Simulation summary

With rev-vdW-DF2, we obtain for LuPtTe4Tl2 (R-3m, rhombohedral) a density of 8.82 g/cm³, a decomposition energy ΔE_d (compound minus competing phases) of 94 meV/atom and a density of states at the Fermi energy of 0.64 per eV per atom.
With DFT (r2SCAN), we obtain for LiCdIn (P-6m2) an average volume per atom of 22 Å³ per atom.
With r²SCAN+rVV10, we obtain for CdO6SnTe (P312, trigonal) an average volume per atom of 13 Å³ per atom.
Calculations on Li2Pt (P-3m1) with DFT (r2SCAN) yield an intrinsic resistivity at 300 K of 6 μΩ cm.